Within r2SCAN, CaSnZn (F-43m, No. 216) (remark: doubtful) is found to have a resistivity ρ at 300 K of 39.1 μΩ cm.
Within vdW-DF2, InNSc2 (P6_3/mmc, No. 194) (on the lattice of Y2InN) is found to have a density of electronic states g(E) within roughly 0.2 eV on either side of the Fermi level of 0.731 states/eV per atom.
Within LDA, Sc2Se (P6_3mc, No. 186) (on the lattice of Sc2S) is found to have a density of electronic states g(E) within roughly 0.2 eV on either side of the Fermi level of 0.822 states/eV per atom.
Within HSE06, Be3HgSe4 (P-43m, No. 215) is found to have a formation enthalpy of -0.69 eV/atom.
AlBr5Cs2 (P4/mmm, No. 123) was studied in PBEsol+D3(BJ), where its frequency of the lowest Γ-point optical mode (negative values denote imaginary frequencies) equals 46.87 cm-1.
In3Rh2 (P-3m1, No. 164) (at 8 GPa) was studied in HSE06 (remark: without LO-TO splitting), where its highest optical phonon frequency at Γ equals 222 cm-1.
Within revPBE0, Al3InP2Sb2 (C2, No. 5) (on the lattice of InGa3P2Sb2) is found to have a computed minimum direct band gap of 2.571 eV.
Within PBEsol, RuSn2 (I4/mcm, No. 140) (+1.6% biaxial strain in the (100) plane) (remark: without LO-TO splitting) is found to have a highest optical phonon frequency at Γ of 223 cm-1.
CdO3Sn (P2_1/m, No. 11) was studied in r2SCAN+D3(BJ), where its volume equals 14.9 Å3/atom.
Within revTPSS, C4MoW3 (Cmm2, No. 35) is found to have a formation enthalpy of -0.27 eV/atom.
As3Ga2In2Sb (P3m1, No. 156) (-0.5% biaxial strain in the (0001) plane) was studied in r2SCAN, where its frequency of the lowest Γ-point optical mode (negative values denote imaginary frequencies) equals 30.39 cm-1.
Within r2SCAN+SOC, CN3Zr4 (R-3m, No. 166) is found to have a volume of 12.3 Å3/atom.
Within PBEsol, CoNPdZn2 (P4/mmm, No. 123) is found to have a density of electronic states g(E) within roughly 0.2 eV on either side of the Fermi level of 0.557 states/eV per atom, a Hill shear modulus of 42.63 GPa, a Young's modulus (Voigt–Reuss–Hill average) of 117.7 GPa, a C11 of 196.7 GPa, a C12 of 107.3 GPa and a C13 of 136.3 GPa.
Within PBEsol, As2GaIn5Sb4 (C2, No. 5) is found to have a volume of 31.3 Å3/atom.
Within HSE06, AsInO4 (I4_1/a, No. 88) is found to have a computed minimum direct band gap of 3.530 eV.
Within PET-OMat-S+D3(BJ) (machine-learned potential), half-Heusler RhSbZr is found to have a formation enthalpy of -1.00 eV/atom.
Within PBEsol, AgPd2Sr2 (Immm, No. 71) is found to have a density of electronic states g(E) within roughly 0.2 eV on either side of the Fermi level of 0.336 states/eV per atom, a Hill shear modulus of 24.35 GPa, a Young's modulus (Voigt–Reuss–Hill average) of 64.67 GPa, an isotropic Poisson ratio (VRH) of 0.328, a polycrystalline longitudinal sound velocity of 3.691 km s⁻¹ and a shear sound speed (polycrystalline) of 1.868 km s⁻¹.
Hf3Sn4V4Zr (Amm2, No. 38) was studied in PBEsol, where its volume equals 18.8 Å3/atom.
Within AM05, LiAlSnPbO6 (R3) is found to have a Hill shear modulus of 70.39 GPa, a Young's modulus (Voigt–Reuss–Hill average) of 172.3 GPa, a C11 of 238.6 GPa, a C12 of 84.83 GPa, a C13 of 42.91 GPa and a C33 of 153.8 GPa.
Within PBEsol, BaCdCu (P-6m2, No. 187) is found to have a formation enthalpy of -0.09 eV/atom.
LiNSn (P6_3mc, No. 186) was studied in PBEsol, where its volume equals 14.9 Å3/atom.
HfPt4 (I4/m, No. 87) (on the lattice of VPt4) was studied in SevenNet-l3i5 (machine-learned potential) (remark: without LO-TO splitting), where its highest optical phonon frequency at Γ equals 182 cm-1.
Al9Nb2Ti (Fmmm, No. 69) was studied in HSE06, where its polycrystalline longitudinal sound velocity equals 8.091 km s⁻¹, its shear sound speed (polycrystalline) equals 5.096 km s⁻¹ and its elastic Debye temperature θ_D equals 666.6 K.
Within PET-OMat-S (machine-learned potential), BiBr5INa2Tl (P1, No. 1) is found to have a volume of 37.0 Å3/atom.